Calculated properties

AsGaNi2O6 in #146 by HSE -> CBM effective mass 0.35 m_e
Cu2MgSe4Si in #31 by GGA-PBEsol -> CBM effective mass 0.12 m_e
Mg2Cd4Se2S3Te in Cm by GGA-PBEsol -> CBM effective mass 0.12 m_e
rhombohedral selenium in #148 by PBEsol+D3+SOC -> CBM effective mass 0.53 m_e